Calculated properties

LaNiSb (F-43m) by r2SCAN meta-GGA -> incompressibility 84 GPa
Ca4AsTe2Cl (I4/mmm) by DFT (PBEsol) -> incompressibility 38 GPa
Ca4IrRhAg2N2 (I4/mmm) by DFT (PBEsol) -> incompressibility 85 GPa
YNiB2 (Amm2) by PET-OMat-S (machine-learned potential) -> incompressibility 126 GPa
CsRb2ReO4 (I-4) by DFT (PBEsol) -> incompressibility 29 GPa
CsNaMg2P2 (P4mm) by PET-MAD-S 1.6+D3(BJ) (machine-learned potential) -> incompressibility 26 GPa
FeMn3PtNi4 (Imm2) by DFT (PBEsol) (remark: not the ground state) -> incompressibility 158 GPa
Ru3RhSn8 (P422) by DFT (PBEsol) -> incompressibility 134 GPa
BeZn4S5 (I-4m2) by HSE06 hybrid DFT -> incompressibility 79 GPa
LaGaIn2O6 (R-3) by SevenNet-l3i5 (machine-learned potential) -> incompressibility 117 GPa
SrZnB2O5 (C2) by DFT (PBEsol) -> incompressibility 64 GPa
TiSnTe4 (P3m1) by rVV10 -> incompressibility 30 GPa
Co4Al4SiGe3 (I4mm) by DFT (PBEsol) -> incompressibility 139 GPa
GaAsO4 (I-4) by DFT (PBEsol) -> incompressibility 24 GPa
SrAuLiSi2 (I-4m2) by HSE06 hybrid DFT -> incompressibility 68 GPa
Ti2AlSi (P4/mmm) by MACE-MPA-0 (machine-learned potential) -> incompressibility 139 GPa
CdTiTeO6 (P312) by PET-OMAD-S+D3(BJ) (machine-learned potential) -> incompressibility 125 GPa
Hf4PdCu (P4/mmm) by DFT (PBEsol) -> incompressibility 139 GPa
Ba2Zn3 (Immm) by MACE-MPA-0 (machine-learned potential) -> incompressibility 24 GPa
Cs2NaTaTe2Se2 (C2) by PET-OMat-S (machine-learned potential) -> incompressibility 10 GPa
Al4GaP3Se3 (Pmm2) by HSEsol -> incompressibility 61 GPa
HfZr2Ru3Fe3Si3 (Imm2) by DFT (PBEsol) -> incompressibility 231 GPa
CsRbInGaO4 (I-4) by MACE-MPA-0 (machine-learned potential) -> incompressibility 51 GPa
In2PSb (Cm) by SevenNet-l3i5 (machine-learned potential) -> incompressibility 45 GPa